crystal; case; theory; remark; energy of the parent bulk crystal relative to the bulk monoclinic (P21/c) phase [meV per cation]
free-standing (101) slab of polar orthorhombic (Pca21) Hf0.5Zr0.5O2 with 3 cation layers; bulk polarization along c, layer-by-layer Hf/Zr ordering, no adsorbates, face labels follow the as-cut polarization; one-shot HSE06 on r²SCAN+rVV10 orbitals and geometries; not checked against measurements; 66.1
a free-standing (100) film of 8 cation layers cut from tetragonal (P42/nmc) HfO2; indexed on a 3.6 × 3.6 × 5.2 Å cell, in-plane lattice relaxed, with areas as cut, bare; HSE06 on r²SCAN+rVV10 geometries; not checked against measurements; 154.7
free-standing (011) slab of polar orthorhombic (Pca21) ZrO2 with 12 cation layers; polar c axis, bare surfaces, positive and negative faces defined by the polarization before relaxation; PBEsol on r²SCAN+rVV10 geometries; not checked against measurements; 52.3